Simulation summary

HfI₄ on the 0.25 ML hcp-O (2×2) precovered Ru(0001) surface, molecular adsorption, coverage 0.99 nm⁻² by vdW-DF2 (remark: not checked against measurements; partly dissociated, with a bond stretched by over 18%; a bond of the surface opens) => ΔE_ads (negative means binding) -2.42 eV
beta-Si₃N₄, Ti substitutional on Si by r²SCAN with HSE06 band edges (remark: the carriers may be the host's own; a charge may not be stable; this method missed its lab check) => lowest stable charge state -2 e
SiHCl* → SiCl* + H* on Mo(110) by harmonic transition-state theory on RPBE//rev-vdW-DF2 => log10 of the forward rate constant in s⁻¹ at 200 °C 11.8, log10 of the forward rate constant in s⁻¹ at 300 °C 12.0, log10 of the forward rate constant in s⁻¹ at 400 °C 12.1, log10 of the site-normalized backward rate constant in s⁻¹ at unit coverages, 300 °C 8.3
reduced-density amorphous InGaZnO₄ (ρ = 4.75 g cm⁻³), Zn atom (bonded to 4 O at 1.91 to 2.07 Å), no defects, quench #4 by HSE06 on r²SCAN geometries (remark: such values missed their lab check; a learned potential made the glass) => ⁶⁷Zn NQCC (C_Q) 21.7 MHz
vacuum-separated HfO₂ (100) slab containing 7 cation layers and constructed from the monoclinic structure (space group P21/c), bare surfaces by HSE06 on r²SCAN+rVV10 geometries (remark: this method missed its lab check; the k-mesh can miss a band edge) => ionisation energy from the bulk band edge (face with the higher vacuum level) 8.66 eV, ionization energy from the bulk VBM at the surface with the lower vacuum level 8.41 eV
monoclinic ZrHfO₄ (Pc), vacant O site paired with an interstitial H atom, polar orthorhombic phase, Hf and Zr in alternate (001) planes, charge -2, at a 3-fold site of O, C1 symmetry, local vibrational mode: the highest of 2 by DFT (r2SCAN) => deuterium isotopic shift Δν in the harmonic approximation (D substituted for the defect H) -459.4 cm-1, ν(H)/ν(D) (harmonic, H → D at the defect) 1.408
As_Nb in NbSi₂(10-12) (Si-terminated, site depth 3.3 Å) by RPBE on rescaled rev-vdW-DF2 geometries (remark: the same calculation in rev-vdW-DF2 missed its lab check on pure metals; metastable, as a structure with a displaced host atom lies lower; reference state: metastable, as a structure with a displaced host atom lies lower) => ΔE_seg (this site minus the equivalent site at 4.1 Å depth) -0.26 eV
an adlayer of atomic Ti on Si-terminated TiSi(210) (axes b < c < a), 0.97 nm² cell by r²SCAN+rVV10//rev-vdW-DF2 (remark: not checked against measurements; lies above a mixture of thinner and denser layers in rev-vdW-DF2; may include the slab's own magnetism; the program warned about an electronic state) => average formation energy per adsorbate at a coverage of 12.3 nm⁻², relative to bulk Ti 0.32 eV